Computed values

Crystal; Space group; Case; Functional; Remark; Result
HfSnS₄; P2₁/m, No. 11; freestanding sheet, 1-layer; DFT (LDA); -; calculated band gap 1.22 eV
TaWMo₂Ru₂Pt₂; Cmmm, No. 65; -; DFT-PBEsol; -; "density of states within about 0.4 eV of the Fermi level 0.661 states/eV per atom; energy of mixing from WMoRuPt and TaMoRuPt in the Pmmm structure -2.465 meV/atom"
CaNiGa₄; Pmma, No. 51; neutral Ga monovacancy (V(Ga)) (next to 2 Ca, 8 Ga and 2 Ni), 24 atoms/cell; DFT-PBEsol; -; "mean outward shift of the defect site's first shell of neighbours -0.096 Å; largest shift of a host atom 0.357 Å"
copper indium disulfide(010) surface; Pna2₁, No. 33; thickness t = 15.5 Å; OFR2; doubtful: it includes the strain energy of another functional's geometry; surface energy 0.49 J/m²
AgC2N2H4S; P-1; P substituting for N (2-fold site), 1 in 12; hybrid DFT (HSE06); -; "calculated widest gap near the Fermi level 3.378 eV; calculated gap between filled and empty levels 3.378 eV"
Ba4CaTe5; -; (11-20) film, about 10 Å thick ({110} on the underlying cubic axes); HISS; -; ionization energy 4.71 eV
Mg₂SnSiN₄; I4̄2m, No. 121; Ge-for-Si substitution (Ge(Si)), 1/5 substitution; r2SCAN+rVV10; -; substitution energy 2.42 eV
YCoRuGe2; I-4m2; -; r2SCAN+SOC; -; density of states within about 0.4 eV of the Fermi level 0.444 states/eV per atom
Ca2ZnNAs; P4/mmm; -; WC; -; density of states within about 0.4 eV of the Fermi level 0.107 states/eV per atom
RuCoNi₂(112̄0) surface; P6̄m2, No. 187; thickness t = 3.8 Å; DFT (r2SCAN); -; "density of states within about 0.2 eV of the Fermi level 1.026 states/eV per atom; spin polarisation near the Fermi level -40.22 %; largest spin moment on one atom 2.180 μB"
ScAlN₂; -; (001) surface slab, approximately 8 Å thick, {100} in cubic notation; HSE12; -; electron affinity 1.45 eV
AgFeS₂O₈; C2/m, No. 12; -; hybrid DFT (HSE06); not the ground state; "calculated widest gap near the Fermi level 2.660 eV; calculated gap between filled and empty levels 2.660 eV; largest spin moment on one atom 4.224 μB"
V₂MoAu(110) surface; P4/mmm, No. 123; thickness t = 11.0 Å; WC; -; density of states within about 0.2 eV of the Fermi level 1.121 states/eV per atom
HfTi₂MoN₄; P3̄m1, No. 164; neutral Hf antisite on the Ti site (Hf(Ti)), 32-atom supercell, elemental reference states; PET-OMat-S (machine-learned potential); -; formation energy 0.20 eV
Li₂Cu₂TeO₆; C2/m, No. 12; neutral interstitial Xe atom (Xeᵢ), 33-atom supercell, elemental reference states; DFT (r2SCAN); -; formation energy 6.78 eV
Na₂AcYS₄; P2/m, No. 10; P-for-S substitution (P(S)) (next to 2 Ac, 3 Na and 1 Y), 1/16 substitution; r2SCAN+D3(BJ)-ATM; -; "calculated widest gap near the Fermi level 1.539 eV; calculated gap between filled and empty levels 0.355 eV"
Ba₂Zn; I4/mmm, No. 139; -; hybrid DFT (HSE06); -; "density of states within about 0.2 eV of the Fermi level 0.884 states/eV per atom; mean Fermi velocity 4.781 10⁵ m/s"
MgScNO; P4/mmm, No. 123; -; DFT (LDA); -; volume 10.2 Å³ per atom
AgSn₂Bi(010) surface; P2₁/m, No. 11; thickness t = 13.0 Å; DFT (r2SCAN); -; density of states within about 0.2 eV of the Fermi level 0.574 states/eV per atom
RbSb; P2₁/c, No. 14; S-for-Sb substitution (S(Sb)) (8-fold site), 1/16 substitution; hybrid DFT (HSE06); doubtful: a label or description may not fit the structure that was computed; mean distance from the doped site to its 2 nearest neighbours 2.909 Å
SrP; P6̄2m, No. 189; S-for-P substitution (S(P)) (site 1 of 2), 1/18 substitution; MS1; doubtful: it includes the strain energy of another functional's geometry; substitution energy -0.49 eV
ScZrSi; P4/nmm, No. 129; neutral Sc monovacancy (V(Sc)), 24 atoms/cell; DFT-PBEsol; -; density of states within about 0.4 eV of the Fermi level 0.831 states/eV per atom
In₂Al₂AsSb₃; P1, No. 1; neutral As self-interstitial (Asᵢ), 32 atoms/cell; vdW-DF2; -; "net spin moment of the cell 1 μB; largest spin moment on one atom 0.190 μB"
BeGeN2; I-42d; (110) surface, 7.4 Å film; hybrid DFT (HSE06); -; "mean distance to the nearest neighbour 1.722 Å; distance between the film's outermost nuclei 5.923 Å; shortest distance between two atoms 1.612 Å"